{"formula": "BaMg₃O₄", "sg": "Pm3̄m", "xc": "RPA@r2SCAN", "remark": "doubtful: the cell and its end members may not have kept one structure", "energy of mixing from MgO and BaO in the Fm-3m structure [meV/atom]": 708.1}